DFT-r2SCAN run on AuCuLa₂Pt₂Zn₄ (P-4m2, #115), 1:1 superlattice finished: mass density = 10.18 g/cc, mean nearest-neighbor separation = 2.685 Å, a-axis lattice constant = 4.168 Å, mean Au–neighbor distance (4 nearest neighbors) = 2.542 Å, mean Cu–neighbor distance (4 nearest neighbors) = 2.542 Å
DFT-r2SCAN run on ZrCuGa (P63/mmc) finished: mass density = 7.546 g/cc, mean nearest-neighbor separation = 2.587 Å, a-axis lattice constant = 4.198 Å, cell parameter along the c axis = 6.475 Å, mean Zr–neighbor distance (14 nearest neighbors) = 2.961 Å